Simulation summary

| crystal | symmetry | case | functional | remark | result |
|---|---|---|---|---|---|
| (010)-oriented IrPtSi$_2$ surface | P2$_1$/m, #11 | d$_{slab}$ = 7.1 Å | GGA-PBEsol | - | mean distance to the nearest neighbour 2.345 Å; distance between the film's outermost nuclei 5.344 Å; shortest distance between two atoms 2.303 Å |
| GaAs | - | As$_{Ga}^{×}$ defect, simulation box of 32 atoms | GGA-PBE | - | calculated gap between filled and empty levels 0.136 eV |
| (100)-oriented C54 TiGe$_2$ surface | Fddd, #70 | d$_{slab}$ = 3.7 Å | rev-vdW-DF2 | doubtful: it includes the strain energy of another functional's geometry | surface energy 1.6 J/m2 |
| HfPtSi | Pnma | neutral Hf vacancy, 24-atom cell, from the pure elements | GGA-PBEsol | doubtful: it includes the strain energy of another functional's geometry | formation energy 4.1 eV |
| MgZnHfSnO6 | R3 | - | SevenNet-0 (machine-learned potential) | - | elastic Debye temperature 479.3 K |
| TiSiCSn | P3m1 | - | HSE06 | - | largest spin moment on one atom 1.424 μB |
| SrSnO$_3$ | R-3, #148 | - | r²SCAN | - | lattice constant a 5.621 Å; lattice constant c 16.22 Å |
| ordered Ga$_{0.5}$Al$_{0.5}$N | Cm, #8 | Si$_{Ga}$ defect (site 1 of 3), on 1 of 9 sublattice sites | r²SCAN | - | substitution energy 1.0 eV |